Q: What does Boltzmann equation in r2SCAN give for SrBe4ZrO7 (P63mc) (temperature: 300)?
A: The BTE-calculated mean phonon thermal conductivity κph at 300 K using the r²SCAN functional is 7.06 W/(m·K), the 300 K lattice thermal conductivity (LTC) in the lowest-κ direction from r2SCAN Boltzmann transport calculations is 6.96 W/(m·K), the κL,max/κL,min at 300 K (r2SCAN, BTE) is 1.05, the mean relative phonon linewidth at 300 K (BTE, r2SCAN) is 1.19 % and the off-diagonal share of the lattice thermal conductivity at 300 K from r2SCAN Boltzmann transport is 8.06 %.

Q: What does Boltzmann equation in r2SCAN give for orthorhombic Sr6GeN2Se (Pmn2_1) (temperature: 300)?
A: The BTE-calculated mean phonon thermal conductivity κph at 300 K using the r²SCAN functional is 1.40 W/(m·K), the 300 K lattice thermal conductivity (LTC) in the lowest-κ direction from r2SCAN Boltzmann transport calculations is 1.31 W/(m·K), the κL,max/κL,min at 300 K (r2SCAN, BTE) is 1.16, the mean relative phonon linewidth at 300 K (BTE, r2SCAN) is 3.91 % and the off-diagonal share of the lattice thermal conductivity at 300 K from r2SCAN Boltzmann transport is 23.50 %.

Q: What does Boltzmann equation in r2SCAN+rVV10 give for B3 beryllium telluride (temperature: 300)?
A: The BTE-calculated mean phonon thermal conductivity κph at 300 K using the r²SCAN functional is 83.51 W/(m·K), the 300 K lattice thermal conductivity (LTC) in the lowest-κ direction from r2SCAN Boltzmann transport calculations is 83.51 W/(m·K), the κL,max/κL,min at 300 K (r2SCAN, BTE) is 1.00, the mean relative phonon linewidth at 300 K (BTE, r2SCAN) is 0.20 % and the off-diagonal share of the lattice thermal conductivity at 300 K from r2SCAN Boltzmann transport is 0.26 %.

Task: estimate the Boltzmann equation in r2SCAN result for Sr3GeO5 (P4/ncc) (temperature: 300).
Answer: BTE-calculated mean phonon thermal conductivity κph at 300 K using the r²SCAN functional 2.36 W/(m·K), 300 K lattice thermal conductivity (LTC) in the lowest-κ direction from r2SCAN Boltzmann transport calculations 2.16 W/(m·K), κL,max/κL,min at 300 K (r2SCAN, BTE) 1.14, r2SCAN average phonon linewidth-to-frequency ratio at 300 K 3.6 % and wave-like tunneling fraction of the lattice thermal conductivity at 300 K calculated with r2SCAN 26 %

Q: What does Boltzmann equation in r2SCAN give for hexagonal ZnBe3Se4 (P6_3mc) (temperature: 300)?
A: The BTE-calculated mean phonon thermal conductivity κph at 300 K using the r²SCAN functional is 22.45 W/(m·K), the smallest principal value of the lattice thermal conductivity tensor at 300 K calculated with the r²SCAN functional is 21.5 W/(m·K), the κL,max/κL,min at 300 K (r2SCAN, BTE) is 1.13, the mean relative phonon linewidth at 300 K (BTE, r2SCAN) is 0.56 % and the off-diagonal share of the lattice thermal conductivity at 300 K from r2SCAN Boltzmann transport is 0.76 %.

Task: estimate the Boltzmann equation in r2SCAN+rVV10 result for monoclinic GeNb2Te4 (P2_1/c) (temperature: 300).
Answer: BTE-calculated mean phonon thermal conductivity κph at 300 K using the r²SCAN functional 9.27 W/(m·K), 300 K lattice thermal conductivity (LTC) in the lowest-κ direction from r2SCAN Boltzmann transport calculations 1.33 W/(m·K), κL,max/κL,min (r2SCAN+vdW, 300 K) 10.2, mean relative phonon linewidth at 300 K (dispersion-corrected r2SCAN) 0.8 % and off-diagonal share of the lattice thermal conductivity at 300 K from r2SCAN Boltzmann transport 1.00 %

Task: estimate the Boltzmann equation in r2SCAN result for tetragonal Li2AlBS4 (I-4) (temperature: 300).
Answer: BTE-calculated mean phonon thermal conductivity κph at 300 K using the r²SCAN functional 15.02 W/(m·K), smallest principal value of the lattice thermal conductivity tensor at 300 K calculated with the r²SCAN functional 14.2 W/(m·K), κL,max/κL,min at 300 K (r2SCAN, BTE) 1.16, mean relative phonon linewidth at 300 K (BTE, r2SCAN) 0.87 % and off-diagonal share of the lattice thermal conductivity at 300 K from r2SCAN Boltzmann transport 1.06 %

Q: What does Boltzmann equation in r2SCAN+rVV10 give for rhombohedral Rb4Cd7In3Sb13 (R3m) (temperature: 300)?
A: The BTE-calculated mean phonon thermal conductivity κph at 300 K using the r²SCAN functional is 0.83 W/(m·K), the 300 K lattice thermal conductivity (LTC) in the lowest-κ direction from r2SCAN Boltzmann transport calculations is 0.82 W/(m·K), the κL,max/κL,min at 300 K (r2SCAN, BTE) is 1.05 and the mean relative phonon linewidth at 300 K (dispersion-corrected r2SCAN) is 2.5 %.

Q: What does Boltzmann equation in r2SCAN give for rhombohedral Sc3Al5O12 (R3) (temperature: 300)?
A: The BTE-calculated mean phonon thermal conductivity κph at 300 K using the r²SCAN functional is 11.64 W/(m·K), the smallest principal value of the lattice thermal conductivity tensor at 300 K calculated with the r²SCAN functional is 11.4 W/(m·K), the κL,max/κL,min at 300 K (r2SCAN, BTE) is 1.06, the mean relative phonon linewidth at 300 K (BTE, r2SCAN) is 1.33 % and the off-diagonal share of the lattice thermal conductivity at 300 K from r2SCAN Boltzmann transport is 6.75 %.

Task: estimate the Boltzmann equation in r2SCAN result for tetragonal Ga2Se5 (I4/m) (temperature: 300).
Answer: BTE-calculated mean phonon thermal conductivity κph at 300 K using the r²SCAN functional 2.96 W/(m·K), 300 K lattice thermal conductivity (LTC) in the lowest-κ direction from r2SCAN Boltzmann transport calculations 2.32 W/(m·K), κL,max/κL,min at 300 K (r2SCAN, BTE) 1.83, mean relative phonon linewidth at 300 K (BTE, r2SCAN) 2.91 % and off-diagonal share of the lattice thermal conductivity at 300 K from r2SCAN Boltzmann transport 4.39 %

Q: What does Boltzmann equation in r2SCAN+rVV10 give for orthorhombic CdP (Pbca) (temperature: 300)?
A: The BTE-calculated mean phonon thermal conductivity κph at 300 K using the r²SCAN functional is 2.29 W/(m·K), the 300 K lattice thermal conductivity (LTC) in the lowest-κ direction from r2SCAN Boltzmann transport calculations is 2.01 W/(m·K), the κL,max/κL,min at 300 K (r2SCAN, BTE) is 1.27, the mean relative phonon linewidth at 300 K (BTE, r2SCAN) is 1.78 % and the off-diagonal share of the lattice thermal conductivity at 300 K from r2SCAN Boltzmann transport is 4.91 %.

Task: estimate the Boltzmann equation in r2SCAN result for GaAl3O6 (Cm) (temperature: 300, grain: 20).
Answer: BTE-calculated mean phonon thermal conductivity κph at 300 K using the r²SCAN functional 26.09 W/(m·K), 300 K lattice thermal conductivity (LTC) in the lowest-κ direction from r2SCAN Boltzmann transport calculations 18.54 W/(m·K), κL,max/κL,min at 300 K (r2SCAN, BTE) 1.96, mean relative phonon linewidth at 300 K (BTE, r2SCAN) 0.83 %, off-diagonal share of the lattice thermal conductivity at 300 K from r2SCAN Boltzmann transport 1.28 % and average lattice thermal conductivity at 300 K for a grain size of 20 nm (r2SCAN) 8.5 W/(m·K)

Q: What does Boltzmann equation in r2SCAN give for rhombohedral MgNiO2 (R-3m) (temperature: 300) (remark: without scattering by spins)?
A: The BTE-calculated mean phonon thermal conductivity κph at 300 K using the r²SCAN functional is 23.57 W/(m·K), the 300 K lattice thermal conductivity (LTC) in the lowest-κ direction from r2SCAN Boltzmann transport calculations is 20.79 W/(m·K) and the κL,max/κL,min at 300 K (r2SCAN, BTE) is 1.20.

Q: What does Boltzmann equation in r2SCAN+rVV10 give for CuAu-ordered silver indium sulfide (temperature: 300)?
A: The BTE-calculated mean phonon thermal conductivity κph at 300 K using the r²SCAN functional is 1.14 W/(m·K), the 300 K lattice thermal conductivity (LTC) in the lowest-κ direction from r2SCAN Boltzmann transport calculations is 0.64 W/(m·K), the κL,max/κL,min at 300 K (r2SCAN, BTE) is 2.17, the mean relative phonon linewidth at 300 K (BTE, r2SCAN) is 5.18 % and the off-diagonal share of the lattice thermal conductivity at 300 K from r2SCAN Boltzmann transport is 8.31 %.

Task: estimate the Boltzmann equation in r2SCAN+rVV10 result for InC3Te (P-6m2) (temperature: 300) (remark: without scattering by electrons).
Answer: BTE-calculated mean phonon thermal conductivity κph at 300 K using the r²SCAN functional 134.68 W/(m·K)

Task: estimate the Boltzmann equation in r2SCAN result for ZnWN2 (P63mc) (temperature: 300) (remark: without scattering by electrons).
Answer: BTE-calculated mean phonon thermal conductivity κph at 300 K using the r²SCAN functional 24.10 W/(m·K), smallest principal value of the lattice thermal conductivity tensor at 300 K calculated with the r²SCAN functional 12.13 W/(m·K) and r2SCAN anisotropy ratio (max/min) of the lattice thermal conductivity κL at 300 K 2.5

Task: estimate the Boltzmann equation in r2SCAN result for rhombohedral MnCN2 (manganese carbodiimide) (R-3m) (temperature: 300) (remark: without scattering by spins).
Answer: BTE-calculated mean phonon thermal conductivity κph at 300 K using the r²SCAN functional 10.02 W/(m·K), smallest principal value of the lattice thermal conductivity tensor at 300 K calculated with the r²SCAN functional 8.80 W/(m·K) and κL,max/κL,min at 300 K (r2SCAN, BTE) 1.42

Task: estimate the Boltzmann equation in r2SCAN result for tetragonal ordered Hg0.5Cd0.5Te (I-42d) (temperature: 300).
Answer: BTE-calculated mean phonon thermal conductivity κph at 300 K using the r²SCAN functional 0.87 W/(m·K), 300 K lattice thermal conductivity (LTC) in the lowest-κ direction from r2SCAN Boltzmann transport calculations 0.85 W/(m·K), κL,max/κL,min at 300 K (r2SCAN, BTE) 1.05, mean relative phonon linewidth at 300 K (BTE, r2SCAN) 6.00 % and off-diagonal share of the lattice thermal conductivity at 300 K from r2SCAN Boltzmann transport 11.00 %

Task: estimate the Boltzmann equation in r2SCAN result for rhombohedral NaAg3Ni2O6 (R-3c) (temperature: 300).
Answer: BTE-calculated mean phonon thermal conductivity κph at 300 K using the r²SCAN functional 14.68 W/(m·K), 300 K lattice thermal conductivity (LTC) in the lowest-κ direction from r2SCAN Boltzmann transport calculations 14.34 W/(m·K), κL,max/κL,min at 300 K (r2SCAN, BTE) 1.07, mean relative phonon linewidth at 300 K (BTE, r2SCAN) 0.82 % and off-diagonal share of the lattice thermal conductivity at 300 K from r2SCAN Boltzmann transport 3.14 %

Q: What does Boltzmann equation in r2SCAN+rVV10 give for tetragonal MgBeSe2 (P-4m2) (temperature: 300, grain: 20)?
A: The BTE-calculated mean phonon thermal conductivity κph at 300 K using the r²SCAN functional is 25.28 W/(m·K), the 300 K lattice thermal conductivity (LTC) in the lowest-κ direction from r2SCAN Boltzmann transport calculations is 20.52 W/(m·K), the κL,max/κL,min at 300 K (r2SCAN, BTE) is 1.35, the mean relative phonon linewidth at 300 K (BTE, r2SCAN) is 0.70 %, the off-diagonal share of the lattice thermal conductivity at 300 K from r2SCAN Boltzmann transport is 0.00 % and the average lattice thermal conductivity at 300 K for a grain size of 20 nm (r2SCAN+rVV10) is 5.8 W/(m·K).

Task: estimate the Boltzmann equation in r2SCAN result for triclinic Dy3BiO3 (P-1) (temperature: 300).
Answer: BTE-calculated mean phonon thermal conductivity κph at 300 K using the r²SCAN functional 3.74 W/(m·K), 300 K lattice thermal conductivity (LTC) in the lowest-κ direction from r2SCAN Boltzmann transport calculations 2.18 W/(m·K), κL,max/κL,min at 300 K (r2SCAN, BTE) 2.13 and r2SCAN average phonon linewidth-to-frequency ratio at 300 K 1.1 %

Q: What does Boltzmann equation in r2SCAN give for orthorhombic Cs2Zn3Se4 (Ibam) (temperature: 300)?
A: The BTE-calculated mean phonon thermal conductivity κph at 300 K using the r²SCAN functional is 1.12 W/(m·K), the 300 K lattice thermal conductivity (LTC) in the lowest-κ direction from r2SCAN Boltzmann transport calculations is 0.81 W/(m·K), the κL,max/κL,min at 300 K (r2SCAN, BTE) is 1.61, the mean relative phonon linewidth at 300 K (BTE, r2SCAN) is 2.40 % and the off-diagonal share of the lattice thermal conductivity at 300 K from r2SCAN Boltzmann transport is 12.00 %.

Task: estimate the Boltzmann equation in r2SCAN result for orthorhombic Mg2HgCdS4 (Pmn2_1) (temperature: 300).
Answer: BTE-calculated mean phonon thermal conductivity κph at 300 K using the r²SCAN functional 2.92 W/(m·K), r2SCAN average phonon linewidth-to-frequency ratio at 300 K 2.3 % and off-diagonal share of the lattice thermal conductivity at 300 K from r2SCAN Boltzmann transport 4.89 %

Q: What does Boltzmann equation in r2SCAN give for orthorhombic TiGeO4 (Cmmm) (temperature: 300)?
A: The BTE-calculated mean phonon thermal conductivity κph at 300 K using the r²SCAN functional is 19.06 W/(m·K), the smallest principal value of the lattice thermal conductivity tensor at 300 K calculated with the r²SCAN functional is 12.7 W/(m·K), the κL,max/κL,min at 300 K (r2SCAN, BTE) is 2.23, the mean relative phonon linewidth at 300 K (BTE, r2SCAN) is 2.40 % and the off-diagonal share of the lattice thermal conductivity at 300 K from r2SCAN Boltzmann transport is 3.00 %.

Task: estimate the Boltzmann equation in r2SCAN+rVV10 result for rhombohedral MgBeTeS (R3m) (temperature: 300).
Answer: BTE-calculated mean phonon thermal conductivity κph at 300 K using the r²SCAN functional 27.06 W/(m·K), κ_lat along the lowest-conductivity axis (T = 300 K, r2SCAN+rVV10) 17.9 W/(m·K), κL,max/κL,min at 300 K (r2SCAN, BTE) 1.77, mean relative phonon linewidth at 300 K (BTE, r2SCAN) 0.60 % and off-diagonal share of the lattice thermal conductivity at 300 K from r2SCAN Boltzmann transport 0.24 %

Task: estimate the Boltzmann equation in r2SCAN result for cubic K2Zn3Sn2Sb6 (I-43m) (temperature: 300).
Answer: BTE-calculated mean phonon thermal conductivity κph at 300 K using the r²SCAN functional 0.87 W/(m·K), 300 K lattice thermal conductivity (LTC) in the lowest-κ direction from r2SCAN Boltzmann transport calculations 0.87 W/(m·K), κL,max/κL,min at 300 K (r2SCAN, BTE) 1.00, mean relative phonon linewidth at 300 K (BTE, r2SCAN) 2.75 % and off-diagonal share of the lattice thermal conductivity at 300 K from r2SCAN Boltzmann transport 16.23 %

Task: estimate the Boltzmann equation in r2SCAN result for tetragonal InGaTe5 (I-4) (temperature: 300).
Answer: BTE-calculated mean phonon thermal conductivity κph at 300 K using the r²SCAN functional 2.01 W/(m·K), 300 K lattice thermal conductivity (LTC) in the lowest-κ direction from r2SCAN Boltzmann transport calculations 1.64 W/(m·K), κL,max/κL,min at 300 K (r2SCAN, BTE) 1.68, mean relative phonon linewidth at 300 K (BTE, r2SCAN) 1.64 % and off-diagonal share of the lattice thermal conductivity at 300 K from r2SCAN Boltzmann transport 2.34 %

Q: What does Boltzmann equation in r2SCAN+rVV10 give for CsGaSe2-mC64 (C2/c) (temperature: 300)?
A: The BTE-calculated mean phonon thermal conductivity κph at 300 K using the r²SCAN functional is 0.86 W/(m·K), the 300 K lattice thermal conductivity (LTC) in the lowest-κ direction from r2SCAN Boltzmann transport calculations is 0.42 W/(m·K), the κL,max/κL,min at 300 K (r2SCAN, BTE) is 2.57, the mean relative phonon linewidth at 300 K (dispersion-corrected r2SCAN) is 2.2 % and the proportion of κ_lat due to interband phonon tunnelling at 300 K (r2SCAN with vdW interactions) is 18 %.

Task: estimate the Boltzmann equation in r2SCAN result for orthorhombic ScSbO4 (Cmmm) (temperature: 300).
Answer: BTE-calculated mean phonon thermal conductivity κph at 300 K using the r²SCAN functional 34.41 W/(m·K), 300 K lattice thermal conductivity (LTC) in the lowest-κ direction from r2SCAN Boltzmann transport calculations 20.15 W/(m·K), κL,max/κL,min at 300 K (r2SCAN, BTE) 2.60, mean relative phonon linewidth at 300 K (BTE, r2SCAN) 0.94 % and off-diagonal share of the lattice thermal conductivity at 300 K from r2SCAN Boltzmann transport 0.78 %

Q: What does Boltzmann equation in r2SCAN+rVV10 give for CuCdPt2O6 (Cmmm) (temperature: 300) (remark: without scattering by spins)?
A: The BTE-calculated mean phonon thermal conductivity κph at 300 K using the r²SCAN functional is 34.85 W/(m·K), the κ_lat along the lowest-conductivity axis (T = 300 K, r2SCAN+rVV10) is 23.39 W/(m·K) and the κL,max/κL,min (r2SCAN+vdW, 300 K) is 2.2.

Task: estimate the Boltzmann equation in r2SCAN result for triclinic LiLa2O2(AsO4) (P-1) (temperature: 300).
Answer: BTE-calculated mean phonon thermal conductivity κph at 300 K using the r²SCAN functional 4.66 W/(m·K), smallest principal value of the lattice thermal conductivity tensor at 300 K calculated with the r²SCAN functional 2.99 W/(m·K), r2SCAN anisotropy ratio (max/min) of the lattice thermal conductivity κL at 300 K 1.9, r2SCAN average phonon linewidth-to-frequency ratio at 300 K 1.9 % and off-diagonal share of the lattice thermal conductivity at 300 K from r2SCAN Boltzmann transport 8.63 %

Task: estimate the Boltzmann equation in r2SCAN result for monoclinic LuAgV2Te4 (P2_1/m) (temperature: 300) (remark: without scattering by spins).
Answer: BTE-calculated mean phonon thermal conductivity κph at 300 K using the r²SCAN functional 0.85 W/(m·K), 300 K lattice thermal conductivity (LTC) in the lowest-κ direction from r2SCAN Boltzmann transport calculations 0.57 W/(m·K) and κL,max/κL,min at 300 K (r2SCAN, BTE) 1.90